Pt (Fm3̄m), one helium atom captured by a single vacancy, exposed to He at a partial pressure of 1 bar, vacancy population equilibrated, in the absence of compound formation | PBEsol on rescaled r²SCAN geometries (remark: not checked against measurements; run without spin, though r2SCAN would give the crystal moments) | log10 of the equilibrium concentration of dissolved He in atoms per host atom at 100 °C -34.4 | log10 of the equilibrium concentration of dissolved He in atoms per host atom at 400 °C -21.8 | log10 of the equilibrium concentration of dissolved He in atoms per host atom at 800 °C -15.9